With r2SCAN meta-GGA, we obtain for GaRe5 in Cmmm ((100) in-plane biaxial strain of +3%, no out-of-plane cell relaxation) an average distance from each atom to its closest neighbor of 2.702 Å, a shortest Re nearest-neighbour distance of 2.604 Å and a longest Re bond length in the first coordination shell of 2.875 Å.
With r2SCAN meta-GGA, we obtain for lithium aluminum selenide in P-3m1 (in the LiAlS2 lattice) an average distance from each atom to its closest neighbor of 2.492 Å and an average Se-site bond length (6 nearest neighbors) of 2.511 Å.
Calculations on ScRbGeCl6 in P312 ((10-10) in-plane biaxial strain of -2.25%, no out-of-plane cell relaxation) with HSE06 hybrid DFT yield an average distance from each atom to its closest neighbor of 2.586 Å, a shortest Ge nearest-neighbour distance of 2.623 Å and a longest Ge bond length in the first coordination shell of 2.684 Å.
With r2SCAN meta-GGA, we obtain for Zn2Li2AsP in Cm (+2.4% axial strain along [100] at fixed cross-section) an average distance from each atom to its closest neighbor of 2.499 Å, a shortest Zn nearest-neighbour distance of 2.426 Å and a longest Zn bond length in the first coordination shell of 3.100 Å.